{"compound": "Pt1 Sb31 Sc32", "space_group": "No. 229", "system": "nonmagnetic calculation", "method": "DFT-r2SCAN", "ρ_calc [g/cc]": 5.96, "cohesion energy [eV/atom]": 4.01, "DOS(EF) [per eV per atom]": 0.848}
{"compound": "ordered CdTe0.5Se0.5", "space_group": "No. 122", "method": "r²SCAN+rVV10", "ρ_calc [g/cc]": 5.71, "energy above the convex hull of competing phases [meV/atom]": 7, "cohesion energy [eV/atom]": 2.58}
{"compound": "Ag3 Cd2 Rb1", "space_group": "No. 63", "method": "DFT-r2SCAN", "ρ_calc [g/cc]": 6.77, "energy above the convex hull of competing phases [meV/atom]": 12, "cohesion energy [eV/atom]": 1.96, "DOS(EF) [per eV per atom]": 0.19}
{"compound": "Cu8 Sn4 Sr3", "space_group": "No. 186", "method": "DFT-r2SCAN", "ρ_calc [g/cc]": 7.04, "energy above the convex hull of competing phases [meV/atom]": 53, "cohesion energy [eV/atom]": 3.58, "DOS(EF) [per eV per atom]": 0.36}
{"compound": "Ge1 O2", "space_group": "No. 162", "method": "DFT-r2SCAN", "ρ_calc [g/cc]": 6.34, "energy above the convex hull of competing phases [meV/atom]": 125, "cohesion energy [eV/atom]": 4.88, "measured": "Ge1 O2 (phase not stated): density = 4.28 g/cm³; Ge1 O2 (rutile, P42/mnm): cohesive energy = 340.9 kcal/mol"}
{"compound": "Co1 Cu1", "space_group": "No. 166", "method": "DFT-r2SCAN", "ρ_calc [g/cc]": 9.06, "energy above the convex hull of competing phases [meV/atom]": 119, "cohesion energy [eV/atom]": 4.19, "DOS(EF) [per eV per atom]": 0.51}
{"compound": "Ga3 Rh2 Sr1", "space_group": "No. 191", "method": "DFT-r2SCAN", "ρ_calc [g/cc]": 7.65, "energy above the convex hull of competing phases [meV/atom]": 108, "cohesion energy [eV/atom]": 4.16, "DOS(EF) [per eV per atom]": 0.51}
{"compound": "Al2S3", "space_group": "R-3c", "method": "r²SCAN+rVV10", "ρ_calc [g/cc]": 2.92, "energy above the convex hull of competing phases [meV/atom]": 27, "cohesion energy [eV/atom]": 4.57, "measured": "density = 2.36 g/cm³ (γ); Al2S3 (P61): cohesive energy = 4.59 eV per atom (heats of formation)"}
{"compound": "ordered Rb0.5K0.5Te", "space_group": "No. 189", "method": "r²SCAN+rVV10", "ρ_calc [g/cc]": 3.55, "energy above the convex hull of competing phases [meV/atom]": 28, "cohesion energy [eV/atom]": 2.69}
{"compound": "AuInSe2", "space_group": "I-42d", "method": "r²SCAN+rVV10", "ρ_calc [g/cc]": 7.15, "energy above the convex hull of competing phases [meV/atom]": 102, "cohesion energy [eV/atom]": 3.28, "DOS(EF) [per eV per atom]": 0.01}
{"compound": "Heusler Co2VAl", "method": "DFT-r2SCAN", "ρ_calc [g/cc]": 6.96, "energy above the convex hull of competing phases [meV/atom]": -82, "cohesion energy [eV/atom]": 4.85, "DOS(EF) [per eV per atom]": 0.28}
{"compound": "Bi1 Br1 Se2 Sn1", "space_group": "No. 12", "method": "r²SCAN+rVV10", "ρ_calc [g/cc]": 6.27, "energy above the convex hull of competing phases [meV/atom]": 41, "cohesion energy [eV/atom]": 3.11}
{"compound": "Heusler ScNi2Sn", "space_group": "Fm-3m", "method": "r²SCAN+rVV10", "ρ_calc [g/cc]": 7.88, "energy above the convex hull of competing phases [meV/atom]": -2, "cohesion energy [eV/atom]": 4.93, "DOS(EF) [per eV per atom]": 0.56}
{"compound": "Au5 Ca4 Ge3", "space_group": "No. 8", "method": "DFT-r2SCAN", "ρ_calc [g/cc]": 8.83, "energy above the convex hull of competing phases [meV/atom]": 2, "cohesion energy [eV/atom]": 3.87, "DOS(EF) [per eV per atom]": 0.35}
{"compound": "Cu3 Er1 Se3", "space_group": "No. 148", "system": "nonmagnetic calculation", "method": "DFT-r2SCAN", "ρ_calc [g/cc]": 7.26, "measured": "Cu3 Er1 Se3 (trigonal, Cu2Gd2/3Se2 type, P-3m1): density = 7.16 g/cm³ (X-ray)"}
{"compound": "thortveitite (Sc2Si2O7)", "space_group": "No. 12", "method": "DFT-r2SCAN", "ρ_calc [g/cc]": 3.39, "energy above the convex hull of competing phases [meV/atom]": -31, "cohesion energy [eV/atom]": 6.83, "measured": "density = 3.39 g/cm³"}